Computed values

According to ωB97M-V//r2SCAN+rVV10, the reaction N-H* + MoO2Cl2 → N-MoO2Cl* + HCl on amino-functionalized HfO<sub>2</sub>(001) (monoclinic phase, μ-NH<sub>2</sub> coverage 3.8/nm², μ-OH coverage 3.8/nm²) (simulation cell cross-section 1.06 nm²) (remark: not checked against measurements; the slab has a lower form) has an energy change of reaction from isolated reactants to adsorbed products of -1.25 eV, a reaction energy between isolated reactants and isolated products of -0.71 eV and a desorption energy of the gaseous by-product of 0.54 eV.

At the transition-state theory on rev-vdW-DF2//r2SCAN+rVV10 level, the reaction RuO4 → RuO3* + O* at a full inhibitor layer of methanethiol (bound by MeSH → CH3S* + ½ H2; 6.2 per nm²) on clean TiN (100) facet (cell footprint 1.78 nm², gas pressure set to 10 Pa) (remark: not checked against measurements; from a constrained structure, not a true saddle; includes a rearrangement of the surface; with estimated vibrations) shows a log10 of the reverse rate constant in s⁻¹ at 250 °C of 12.4.